{"formula": "ordered CsRb2Au3Sb0.5As1.5", "sg": "Pm, no. 6", "xc": "HSE06", "remark": "doubtful: it includes the strain energy of another functional's geometry", "CsRb2Au3Sb2–CsRb2Au3As2 mixing energy (R-3m endmembers as reference) [meV atom⁻¹]": 1.491}